{"compound": "the reaction SiOC(CH3)(CHC(CH3)(O))* → acac* + Si* on Mo(110)", "system": "acac: acetylacetonate", "method": "rev-vdW-DF2", "remark": "the saddle has no imaginary mode on a rigid slab", "d_TS(O-Si), breaking bond [Å]": 2.10, "net Bader charge on the adsorbate in the activated complex [e]": -1.67, "ZPE correction to E_a,fwd [eV]": 0.03}
{"compound": "the reaction SiH3OCH(CH3)2* → CH3CH(CH3)O* + SiH3* on Si-terminated C49-TiSi2(021) (axes a < c < b)", "method": "rev-vdW-DF2", "remark": "DFT didn't follow the whole path", "d_TS(O-Si), breaking bond [Å]": 1.80, "imaginary frequency of the transition state (magnitude, rigid slab) [cm-1]": 230, "net Bader charge on the adsorbate in the activated complex [e]": -0.40, "ZPE correction to E_a,fwd [eV]": -0.08}
{"compound": "reaction Si(CH3)2(OCH(CH2N(CH3)2)(CH3))* → dmap* + Si(CH3)2* on Cu(111)", "system": "dmap: 1-dimethylamino-2-propoxide", "method": "rev-vdW-DF2", "d_TS(O-Si), breaking bond [Å]": 2.71, "imaginary frequency of the transition state (magnitude, rigid slab) [cm-1]": 98, "net Bader charge on the adsorbate in the activated complex [e]": -0.23, "ZPE correction to E_a,fwd [eV]": -0.06}
{"compound": "dissociation of adsorbed OSiO into adsorbed SiO and an adsorbed O atom on Si-terminated IrSi(011) (axes b < a < c)", "method": "rev-vdW-DF2", "d_TS(O-Si), breaking bond [Å]": 4.20, "imaginary frequency of the transition state (magnitude, rigid slab) [cm-1]": 68, "net Bader charge on the adsorbate in the activated complex [e]": -1.44, "ZPE correction to E_a,fwd [eV]": -0.04}